DFT results

## wurtzite Al0.67Sc0.33N with Mg on 2.08% of the cation sites and Hf on 2.08% of the cation sites, stress-free, one quasi-random Al30Sc16HfMgN48 cell, lowest unconstrained path found for polarization reversal in 48 formula units
r²SCAN results
remark: not checked against measurements
polarization switching barrier: 72.4 meV per formula unit